DFT results

Crystal  Symmetry  Method  Mean hole mass [mₑ]
Li$_{6}$Zr$_{2}$O$_{7}$  C2/c  r²SCAN, averaged at 300 K  2.29